Simulation summary

## YInSc2N4 (Pmm2)
DFT (LDA) results
bulk modulus B_0: 202 GPa